crystal	symmetry	functional	electron-phonon coupling λ in r2SCAN
NTaTi	P3m1, No. 156	linear response in r2SCAN	0.21